Simulation summary

compound & case & method & remark & shortest distance from the molecule's H to the surface's Hf [Å] & height of the precursor Hf atom above the topmost heavy atom of the undisturbed layer [Å] & Bader charge of the adsorbate [e] \\
\hline
amorphous HfO₂ film surface with an areal OH density of 6.7/nm² & tetrakis(dimethylamido)hafnium adsorbed on a full inhibitor layer of chlorotrimethylsilane (bound by SiMe3Cl + H* → SiC3H9* + HCl; 2.5 per nm²), 1.19 nm² cell & r²SCAN+rVV10 & one patch of a glass that a learned potential made & 3.12 & 0.7 & 0.01 \\